Computed values

B2GP-PLYP-D3(BJ)//ωB97X-D3(BJ) gives the gas-phase dissociation Ti(MeCp)F3 → Ti(MeCp)F2 + F (remark: not checked against measurements) a 0 K bond dissociation energy of 5.43 eV.
r²SCAN gives the asymmetric 105° grain boundary (-1 -7 0)/(0 0 1) in C49 ZrSi2 (remark: not checked against measurements) a grain-boundary energy γ_GB of 0.61 J m-2.